Simulation summary

formula & space group & system & method & remark & ω$_{max}$(Γ) [cm-1] \\
\hline
tetragonal CHN & - & pressure: 2 GPa & r2SCAN+D3(BJ) & without LO-TO splitting & 3188 \\
Ga$_2$CO & R$\bar{3}$m & - & MACE-MPA-0 (machine-learned potential) & without LO-TO splitting & 518 \\
Ag$_4$TiGeSe$_2$Te$_4$ & Cm & - & PET-MAD-S 1.6 (machine-learned potential) & without LO-TO splitting & 281 \\
K$_2$HgF$_6$ & Fm$\bar{3}$m & - & PET-MAD-S 1.6 (machine-learned potential) & without LO-TO splitting & 476 \\
CuFe$_2$Si & Fm$\bar{3}$m & - & MACE-MPA-0 (machine-learned potential) & without LO-TO splitting & 267 \\
La$_2$AlLuO$_6$ & Pm & - & MACE-MPA-0 (machine-learned potential) & without LO-TO splitting & 682 \\
SrCuMnGe2 & I-4m2 & - & LDA & without LO-TO splitting & 263 \\
Cd$_2$CoPtN & P4/mmm & - & PET-OMat-S (machine-learned potential) & without LO-TO splitting & 906 \\
Pd$_3$Si$_4$ & R$\bar{3}$m & - & MACE-MPA-0 (machine-learned potential) & without LO-TO splitting & 330 \\
ordered Hf$_{0.5}$Zr$_{0.5}$TiMnRu & P$\bar{4}$m2 & - & PBEsol & without LO-TO splitting & 288 \\
La$_4$PtO$_8$ & Cmmm & - & PBEsol & without LO-TO splitting & 677 \\
Al2PAs & P-4m2 & - & rev-vdW-DF2 & without LO-TO splitting & 404 \\